DFT-PBE predicts that a two-dimensional structure of Bi2S3 (cell parameters taken from Bi2Se3) has a computed minimum vertical band gap of 1.316 eV.